{"formula": "LaPd9In2", "sg": "P4/mmm", "case": "neutral Pd vacancy (site 2 of 4), 24-atom cell", "xc": "DFT-r2SCAN", "density of states within about 0.4 eV of the Fermi level [states/eV per atom]": 0.506}
{"formula": "W₂MoReS₈", "sg": "Imm2, no. 44", "xc": "DFT (LDA)", "density of states within about 0.4 eV of the Fermi level [states/eV per atom]": 0.249}
{"formula": "TiIrAl₅", "sg": "P4/mmm, no. 123", "xc": "TPSS", "density of states within about 0.4 eV of the Fermi level [states/eV per atom]": 0.434}
{"formula": "GeS", "sg": "Amm2, no. 38", "case": "Sn-for-Ge substitution (SnGe) (4-fold site), substitution level 1/12", "xc": "DFT-HSE06", "density of states within about 0.4 eV of the Fermi level [states/eV per atom]": 0.041}
{"formula": "La2AuCu2", "sg": "P4/mbm", "case": "neutral Cu interstitial, 30-atom cell", "xc": "mBEEF", "density of states within about 0.4 eV of the Fermi level [states/eV per atom]": 0.708}
{"formula": "TaW₃S₂Se₆", "sg": "Pm, no. 6", "xc": "GFN1-xTB (tight binding)", "density of states within about 0.4 eV of the Fermi level [states/eV per atom]": 0.342}
{"formula": "AuAg", "sg": "P-3m1, no. 164", "xc": "vdW-DF-C09", "remark": "doubtful", "density of states within about 0.4 eV of the Fermi level [states/eV per atom]": 0.334}
{"formula": "Ir₅In₃", "sg": "Cmmm, no. 65", "case": "Zn-for-In substitution (ZnIn) (next to 2 In and 10 Ir), 16.7% Zn-doped", "xc": "optB88-vdW", "density of states within about 0.4 eV of the Fermi level [states/eV per atom]": 0.987}
{"formula": "Nb2IrRh", "sg": "P4/mmm", "case": "neutral H interstitial, 32-atom cell", "xc": "r2SCAN+D3(BJ)+SOC", "density of states within about 0.4 eV of the Fermi level [states/eV per atom]": 0.761}
{"formula": "SrMg₆Au₄", "sg": "P-6m2, no. 187", "case": "neutral O interstitial (Oᵢ), 33-atom supercell", "xc": "PBEsol+D3(BJ)", "density of states within about 0.4 eV of the Fermi level [states/eV per atom]": 0.396}
{"formula": "Mg₂Pt₆B", "sg": "Fm-3m, no. 225", "xc": "DFT-HSE06", "density of states within about 0.4 eV of the Fermi level [states/eV per atom]": 0.375}
{"formula": "Ca₃PdGa₃Ge₂", "sg": "P31m, no. 157", "case": "neutral antisite Pd on the Ge sublattice (PdGe), 54-atom supercell", "xc": "DFT-r2SCAN", "density of states within about 0.4 eV of the Fermi level [states/eV per atom]": 0.317}